ωB97X-D3(BJ) predicts that gaseous Mo(MeCp)(CO)(NO)⁻ (doublet, anion of: carbonyl(methylcyclopentadienyl)(nitrosyl)molybdenum) has a minimum center–ligand bond length r(Mo–C) of 1.934 Å, a largest Mo–C separation between centre and ligand of 2.411 Å, an internuclear separation R(Mo–N) of 1.778 Å, a C-Mo-MeCp angle of 123 degrees, a ∠C–Mo–N of 91 ° and a MeCp-Mo-N angle of 146 degrees.
r2SCAN ΔSCF on r2SCAN+rVV10 geometries predicts that a surface N atom (bonded to 2 Si, and to Al of the adsorbate; 0.3 Å below the adsorbate-free surface's top heavy atom) beside intact adsorbed AlCl3 on bare β-Si3N4(0001) (coverage 0.67 per nm²) (remark: its lab check passed, but had no case like this; the surface is metastable, as it has a lower form; at best metastable, as a reacted form is lower) has a binding energy Eb of the nitrogen 1s level with respect to the vacuum level of the surface without adsorbates (calibrated to one measured line) of 402.94 eV, a N 1s binding energy shift relative to the substrate peak of 0.30 eV, an initial-state contribution to the N 1s core-level shift relative to the substrate peak of 0.15 eV and a final-state relaxation term in BE(N 1s) − BE(substrate N 1s) of 0.15 eV.